silver metasilicate (Ag<sub>2</sub>SiO<sub>3</sub>) [Cmcm, no. 63]
functional: SevenNet-l3i5 (machine-learned potential)
energy of formation: -1.38 eV per atom

TiCr<sub>2</sub>KF<sub>11</sub> [C2/m, no. 12]
functional: PBE+U
energy of formation: -3.17 eV per atom

AgLiB<sub>2</sub>C<sub>2</sub> [P-3m1, no. 164]
functional: PBE
energy of formation: -0.01 eV per atom

ordered Cd<sub>0.5</sub>Zn<sub>0.5</sub>Te [R3m, no. 160]
functional: PET-OMat-S (machine-learned potential)
energy of formation: -0.45 eV per atom